Computed values

[DD-RSH-CAM] CuAu-ordered GaAlAs2 in P-4m2, In on Ga's site, an ordered alloy: only stable charge state q = 0.00 e
[DFT-HSE06] Cu2O in Pn-3m, S on O's site: only stable charge state q = 0.00 e
[DFT-HSE06] GeSi3 in P-4m2, Pt interstitial, chemically ordered alloy (remark: a lower state may be missing; a further charge may be stable; this method missed its lab check): only stable charge state q = 0.00 e
[r2SCAN with HSE06 band edges] zinc-blende GeSi, Sn-for-Ge substitution: only stable charge state q = 0.00 e